DFT results

Calculations on a Si_Sn center in δ-AuSn (4.17% Si substitution) with optB88-vdW (remark: doubtful) yield a density of states within about 0.4 eV of the Fermi energy of 0.441 states/eV per atom. With PBEsol, we obtain for cerium iron silicide (CeFeSi) [P4/nmm] (remark: doubtful: the cells may be in different spin or electronic states, so their differences needn't come from the stated change) a maximum spin magnetic moment on a single atom of 0.205 Bohr magnetons. With r2SCAN, we obtain for the (010) surface of FrNa2Bi [Pmmn] (7.6 Å film) a calculated band gap E_g of 0.51 eV. With r2SCAN, we obtain for a Ti_Ag center in orthorhombic AgCNS (sublattice concentration 1/8) a cell spin magnetic moment of 1 Bohr magnetons and a maximum spin magnetic moment on a single atom of 1.224 Bohr magnetons. With HSE12s, we obtain for a (11-20) slab of Co-Cu-Sn compound CoCuSn2 [P-6m2] (10.0 Å slab) a density of states within about 0.2 eV of the Fermi energy of 0.269 states/eV per atom, a spin polarization near the Fermi level of -11.25 % and a maximum spin magnetic moment on a single atom of 2.007 Bohr magnetons. With PBEsol, we obtain for the Ba-Ca compound Ba5Ca [P4/mmm] a formation energy per atom of 0.01 eV atom⁻¹. With HISS, we obtain for a (100) slab of rhenium chromium oxide (ReCr2O6) [P42/mnm] (9.0 Å slab) (remark: doubtful: the cells may be in different spin or electronic states, so their differences needn't come from the stated change) an ionisation energy of 7.63 eV. Calculations on the (11-20) surface of Cs2SiH6 [P-3m1] (5.7 Å film) with HSE06 yield a height difference between the highest and lowest nuclei in the film of 4.544 Å and a minimum distance between any two atoms of 1.556 Å.